{"compound": "C12H20N10O6Zn", "space_group": "P-1", "method": "r2SCAN+rVV10", "dE_g/dP [meV/GPa]": -73.7, "calculated band-gap deformation potential dE_g/d ln V [eV]": 1.13, "bulk modulus of elasticity [GPa]": 15.3}
{"compound": "Ca2MnZrO6", "space_group": "P21/c", "method": "r2SCAN+U", "dE_g/dP [meV/GPa]": 33.7, "calculated band-gap deformation potential dE_g/d ln V [eV]": -6.08, "calculated volume deformation potential of the minimum direct band gap [eV]": -6.47, "d ln μ/d ln V of the magnetic moment μ": 0.45, "bulk modulus of elasticity [GPa]": 180}
{"compound": "Ag2As3", "space_group": "C2/m", "method": "r2SCAN meta-GGA", "dE_g/dP [meV/GPa]": -24.6, "calculated band-gap deformation potential dE_g/d ln V [eV]": 1.44, "calculated volume deformation potential of the minimum direct band gap [eV]": 2.78, "bulk modulus of elasticity [GPa]": 58.7}
{"compound": "Ag2FeScO4", "space_group": "P-3m1", "method": "r2SCAN+U", "dE_g/dP [meV/GPa]": -1.8, "calculated band-gap deformation potential dE_g/d ln V [eV]": 0.25, "calculated volume deformation potential of the minimum direct band gap [eV]": 0.25, "d ln μ/d ln V of the magnetic moment μ": 0.08, "bulk modulus of elasticity [GPa]": 137}
{"compound": "C6H16Cu2F4N2O6P2", "space_group": "P21/c", "method": "r2SCAN+rVV10", "dE_g/dP [meV/GPa]": -20.2, "calculated band-gap deformation potential dE_g/d ln V [eV]": 0.60, "calculated volume deformation potential of the minimum direct band gap [eV]": 0.29, "d ln μ/d ln V of the magnetic moment μ": 0.03, "bulk modulus of elasticity [GPa]": 29.9}
{"compound": "Cs2OsO2Cl4", "space_group": "I4/mmm", "method": "r2SCAN+rVV10", "dE_g/dP [meV/GPa]": -143, "calculated band-gap deformation potential dE_g/d ln V [eV]": 2.08, "calculated volume deformation potential of the minimum direct band gap [eV]": 2.08, "bulk modulus of elasticity [GPa]": 14.5}
{"compound": "KAuI4", "space_group": "P21/c", "method": "r2SCAN+rVV10", "dE_g/dP [meV/GPa]": -33.9, "calculated band-gap deformation potential dE_g/d ln V [eV]": 0.49, "calculated volume deformation potential of the minimum direct band gap [eV]": 0.16, "bulk modulus of elasticity [GPa]": 14.6}
{"compound": "Al2S3", "space_group": "Cmc21", "method": "r2SCAN+rVV10", "dE_g/dP [meV/GPa]": -126, "calculated band-gap deformation potential dE_g/d ln V [eV]": 4.46, "bulk modulus of elasticity [GPa]": 35.3}
{"compound": "MnPd2O6", "space_group": "P-31m", "method": "r2SCAN+rVV10", "dE_g/dP [meV/GPa]": -36.4, "calculated band-gap deformation potential dE_g/d ln V [eV]": 1.66, "calculated volume deformation potential of the minimum direct band gap [eV]": 1.48, "d ln μ/d ln V of the magnetic moment μ": 0.06, "bulk modulus of elasticity [GPa]": 45.7}
{"compound": "Si(NH3)2F4·2NH3", "space_group": "Cmce", "method": "r2SCAN+rVV10", "dE_g/dP [meV/GPa]": 79.1, "calculated band-gap deformation potential dE_g/d ln V [eV]": -1.60, "calculated volume deformation potential of the minimum direct band gap [eV]": -1.60, "bulk modulus of elasticity [GPa]": 20.2}
{"compound": "C9H8BrNO2", "space_group": "P-1", "method": "r2SCAN+rVV10", "dE_g/dP [meV/GPa]": -148, "calculated band-gap deformation potential dE_g/d ln V [eV]": 1.91, "calculated volume deformation potential of the minimum direct band gap [eV]": 2.01, "bulk modulus of elasticity [GPa]": 12.9}
{"compound": "Zr(HPO3)2", "space_group": "P-3", "method": "r2SCAN+rVV10", "dE_g/dP [meV/GPa]": -11.0, "calculated band-gap deformation potential dE_g/d ln V [eV]": 0.25, "calculated volume deformation potential of the minimum direct band gap [eV]": 0.25, "bulk modulus of elasticity [GPa]": 22.4}
{"compound": "RbRh5S8", "space_group": "C2/m", "method": "r2SCAN meta-GGA", "dE_g/dP [meV/GPa]": -43.1, "calculated band-gap deformation potential dE_g/d ln V [eV]": 3.06, "calculated volume deformation potential of the minimum direct band gap [eV]": 0.87, "bulk modulus of elasticity [GPa]": 71.1}
{"compound": "ternary skutterudite Co2Sn3Se3", "method": "r2SCAN meta-GGA", "dE_g/dP [meV/GPa]": 21.4, "calculated band-gap deformation potential dE_g/d ln V [eV]": -1.94, "calculated volume deformation potential of the minimum direct band gap [eV]": -2.11, "bulk modulus of elasticity [GPa]": 90.6}
{"compound": "Ba2SnSe2S2", "space_group": "P21/m", "method": "r2SCAN+rVV10", "dE_g/dP [meV/GPa]": -28.2, "calculated band-gap deformation potential dE_g/d ln V [eV]": 0.92, "calculated volume deformation potential of the minimum direct band gap [eV]": 0.92, "bulk modulus of elasticity [GPa]": 32.5}
{"compound": "Cs6Cr2O7", "space_group": "P21/c", "method": "r2SCAN+U", "dE_g/dP [meV/GPa]": -1.5, "calculated band-gap deformation potential dE_g/d ln V [eV]": 0.05, "calculated volume deformation potential of the minimum direct band gap [eV]": 0.05, "d ln μ/d ln V of the magnetic moment μ": 0.10, "bulk modulus of elasticity [GPa]": 33.3}
{"compound": "Ba2SrSb2", "space_group": "P21/c", "method": "r2SCAN+rVV10", "dE_g/dP [meV/GPa]": -81.6, "calculated band-gap deformation potential dE_g/d ln V [eV]": 2.12, "calculated volume deformation potential of the minimum direct band gap [eV]": 1.17, "bulk modulus of elasticity [GPa]": 26.0}
{"compound": "Ca13Y6F43", "space_group": "R3", "method": "r2SCAN meta-GGA", "dE_g/dP [meV/GPa]": 3.7, "calculated band-gap deformation potential dE_g/d ln V [eV]": -0.34, "calculated volume deformation potential of the minimum direct band gap [eV]": -1.63, "bulk modulus of elasticity [GPa]": 91.5}
{"compound": "rock-salt RbCl", "space_group": "Fm-3m", "method": "r2SCAN+rVV10", "dE_g/dP [meV/GPa]": 178, "calculated band-gap deformation potential dE_g/d ln V [eV]": -3.31, "calculated volume deformation potential of the minimum direct band gap [eV]": -3.31, "bulk modulus of elasticity [GPa]": 18.6, "observed": "pressure slope of the gap = 160 meV/GPa (NaCl structure, from shift of lowest exciton absorption peak, up to 3 kbar, UV absorption under pressure), bulk modulus = 16.2 GPa (304 K)"}
{"compound": "BiRuO4", "space_group": "C2/c", "method": "r2SCAN meta-GGA", "dE_g/dP [meV/GPa]": -30.0, "calculated band-gap deformation potential dE_g/d ln V [eV]": 2.73, "calculated volume deformation potential of the minimum direct band gap [eV]": 1.28, "d ln μ/d ln V of the magnetic moment μ": -0.02, "bulk modulus of elasticity [GPa]": 90.8}
{"compound": "BaCoOS", "space_group": "Cmcm", "method": "r2SCAN meta-GGA", "dE_g/dP [meV/GPa]": -22.7, "calculated band-gap deformation potential dE_g/d ln V [eV]": 1.54, "calculated volume deformation potential of the minimum direct band gap [eV]": 1.58, "d ln μ/d ln V of the magnetic moment μ": 0.24, "bulk modulus of elasticity [GPa]": 67.8}
{"compound": "LiCa2InGe2", "space_group": "Pnma", "method": "r2SCAN meta-GGA", "dE_g/dP [meV/GPa]": -10.1, "calculated band-gap deformation potential dE_g/d ln V [eV]": 0.49, "calculated volume deformation potential of the minimum direct band gap [eV]": 0.49, "bulk modulus of elasticity [GPa]": 48.2}
{"compound": "BiNiO4", "space_group": "I41md", "method": "r2SCAN+U", "dE_g/dP [meV/GPa]": -22.2, "calculated band-gap deformation potential dE_g/d ln V [eV]": 3.07, "calculated volume deformation potential of the minimum direct band gap [eV]": 3.07, "d ln μ/d ln V of the magnetic moment μ": 0.75, "bulk modulus of elasticity [GPa]": 138}
{"compound": "Sr2YTaO6", "space_group": "C2/m", "method": "r2SCAN meta-GGA", "dE_g/dP [meV/GPa]": 16.5, "calculated band-gap deformation potential dE_g/d ln V [eV]": -2.46, "bulk modulus of elasticity [GPa]": 149}